Computed values

tetragonal bismuth oxytelluride [I4/mmm] by SevenNet-0 (machine-learned potential) → bulk modulus K 65 GPa
trigonal CuPbF6 [P3] by SevenNet-0 (machine-learned potential) (remark: doubtful: it relaxed to a cell whose proportions differ from the given one's by over 8%) → bulk modulus K 18 GPa
orthorhombic MgRuGa [Amm2] by PET-MAD-S 1.6 (machine-learned potential) → bulk modulus K 121 GPa
Mo3Pt4Co [Cmm2], on the lattice of Mo3Ru4Co by r²SCAN → bulk modulus K 355 GPa
Y5C [R-3m] by MACE-MPA-0 (machine-learned potential) → bulk modulus K 49 GPa
Mg5TeSe4 [Immm] by r²SCAN → bulk modulus K 63 GPa
tetragonal CaTi2In4 [I4/mmm] by PET-OMat-S (machine-learned potential) → bulk modulus K 61 GPa
tetragonal MnCoSn [I4mm] by r²SCAN → bulk modulus K 98 GPa
monoclinic BeSnPSb [Cc], lattice parameters set to BeSnPAs values by r²SCAN → bulk modulus K 101 GPa
Zr4C3P [R-3m] by PET-OMat-S (machine-learned potential) → bulk modulus K 187 GPa
tetragonal MnRh2Sb by SevenNet-0 (machine-learned potential) (remark: doubtful: it relaxed to a cell whose proportions differ from the given one's by over 8%) → bulk modulus K 166 GPa
rhombohedral NiGaSi2O6 [R3] by CHGNet 0.3.0 (machine-learned potential) → bulk modulus K 217 GPa
InAl3BAs5 [Cm] by MACE-MPA-0 (machine-learned potential) → bulk modulus K 73 GPa
orthorhombic Tl2PdF3Cl [Amm2] by WC → bulk modulus K 26 GPa
orthorhombic CoNi2 [Cmcm] by GGA-PBEsol → bulk modulus K 234 GPa
tetragonal Co5PtCu [I4mm] by SevenNet-0 (machine-learned potential) → bulk modulus K 206 GPa
monoclinic Y4Te3S4 [C2/m] by PET-OMat-S (machine-learned potential) → bulk modulus K 48 GPa
tetragonal Ta3Ru4Ti [I4/mmm] by r²SCAN → bulk modulus K 260 GPa
hexagonal TiV3C2N2 [P-6m2] by PET-OMat-S (machine-learned potential) → bulk modulus K 294 GPa
orthorhombic ordered Hg0.75Mg0.25S0.5Se0.5 [Cmm2] by PET-MAD-S 1.6 (machine-learned potential) → bulk modulus K 50 GPa
Cd2AlIn3Se8 [R-3m] by MACE-MPA-0+D3(BJ) (machine-learned potential) → bulk modulus K 57 GPa
tetragonal In3PtAu2 [P4/mmm], lattice parameters set to Mg3PtAu2 values by GGA-PBEsol → bulk modulus K 222 GPa
tetragonal Fe5Zn4Si [P4/mmm] by PET-OMat-S (machine-learned potential) → bulk modulus K 137 GPa
NbMn8Ni3 [P3m1] by SevenNet-l3i5 (machine-learned potential) → bulk modulus K 258 GPa